Calculated properties

compound & space group & case & method & remark & result \\
\hline
polar orthorhombic HfO₂ & Pca2₁ & C_O–Hᵢ center, charge 0, spin 1/2, on the O site with 3 Hf at a mean 2.10 Å, about C1 symmetry, nucleus: H with 1 C at 1.10 Å and 3 Hf at 2.41 to 2.55 Å, part of the defect, 1.1 Å from the atom with the most spin & PBEsol on HSE06 geometries & this charge is never the stable one; the electron may be partly the host's own & isotropic ¹H hyperfine coupling a -11.6 MHz; axial ¹H hyperfine coupling b (A∥ = a + 2b) -14.5 MHz; net spin on the atom (in its Voronoi cell) 0.054 electrons \\
α-quartz GeO2 & P3121 & F on O's site next to interstitial H, charge +1, spin 1/2, about C1 symmetry, nucleus: H with 1 O at 0.99 Å, part of the defect, 2.47 Å from the atom with the most spin & HSE & this charge is never the stable one & isotropic ¹H hyperfine coupling a 9.12 MHz; axial ¹H hyperfine coupling b (A∥ = a + 2b) 4.35 MHz; net spin on the atom (in its Voronoi cell) 0.009 electrons; net s spin on the atom (in its PAW sphere) 0.002 electrons; net p spin on the atom (in its PAW sphere) 0.001 electrons \\
monoclinic ZrO2 & P21/c & Ta on Zr's site next to interstitial H, charge +1, spin 1/2, about C1 symmetry, nucleus: H with 1 O at 0.98 Å and 1 Ta at 2.36 Å, part of the defect, 2.36 Å from the atom with the most spin & r²SCAN on HSE06 geometries & this charge is never the stable one & isotropic ¹H hyperfine coupling a 20.3 MHz; axial ¹H hyperfine coupling b (A∥ = a + 2b) 4.23 MHz; net spin on the atom (in its Voronoi cell) 0.020 electrons \\
cubic Y2O3 & Ia-3 & interstitial H next to interstitial O, charge 0, spin 1/2, about C1 symmetry, nucleus: H with 1 O at 0.98 Å and 3 Y at 2.38 to 2.70 Å, part of the defect, 4.68 Å from the atom with the most spin & r²SCAN on HSE06 geometries & this charge is never the stable one & isotropic ¹H hyperfine coupling a 0.00 MHz; axial ¹H hyperfine coupling b (A∥ = a + 2b) 0.61 MHz; net spin on the atom (in its Voronoi cell) 0.000 electrons \\
wurtzite AlN & - & Ge_Al–Hᵢ center, charge -1, spin 1/2, about Cs symmetry, nucleus: H with 1 Ge at 1.66 Å and 2 Al at 1.85 Å, part of the defect, 1.66 Å from the atom with the most spin & r²SCAN on HSE06 geometries & this charge is never the stable one & isotropic ¹H hyperfine coupling a 0.96 MHz; axial ¹H hyperfine coupling b (A∥ = a + 2b) 2.55 MHz; net spin on the atom (in its Voronoi cell) 0.005 electrons \\
hexagonal La₂O₃ & P3̄m1 & Zr_La–Hᵢ center, charge +1, spin 1/2, about C1 symmetry, nucleus: H with 1 O at 1.02 Å, 1 Zr at 2.42 Å and 3 La at 2.69 to 2.91 Å, part of the defect and with the most spin & PBEsol on HSE06 geometries & this charge is never the stable one & isotropic ¹H hyperfine coupling a 27.9 MHz; axial ¹H hyperfine coupling b (A∥ = a + 2b) 23.7 MHz; net spin on the atom (in its Voronoi cell) 0.315 electrons \\
β-Ga₂O₃ & C2/m & Ti_Ga–Hᵢ center, charge +1, spin 1/2, on the Ga site with 6 O at a mean 2.00 Å, about C1 symmetry, nucleus: H with 1 O at 0.98 Å, part of the defect, 2.86 Å from the atom with the most spin & r²SCAN on HSE06 geometries & - & isotropic ¹H hyperfine coupling a 0.73 MHz; axial ¹H hyperfine coupling b (A∥ = a + 2b) 3.23 MHz; net spin on the atom (in its Voronoi cell) 0.001 electrons \\
zinc-blende GaP & F4̄3m & Si_Ga–Hᵢ center, charge +1, spin 1/2, about C3v symmetry, nucleus: H with 1 P at 1.62 Å and 1 Si at 1.63 Å, part of the defect, 1.62 Å from the atom with the most spin & r²SCAN on HSE06 geometries & this charge is never the stable one & isotropic ¹H hyperfine coupling a -67.6 MHz; axial ¹H hyperfine coupling b (A∥ = a + 2b) 26.9 MHz; net spin on the atom (in its Voronoi cell) 0.145 electrons \\
zinc-blende GaAs & - & Mg_Ga–Hᵢ center, charge -1, spin 1/2, about Cs symmetry, nucleus: H with 1 As at 1.71 Å and 1 Mg at 2.08 Å, part of the defect and with the most spin & PBEsol on HSE06 geometries & this charge is never the stable one; not fully relaxed & isotropic ¹H hyperfine coupling a 285 MHz; axial ¹H hyperfine coupling b (A∥ = a + 2b) -0.32 MHz; net spin on the atom (in its Voronoi cell) 0.173 electrons \\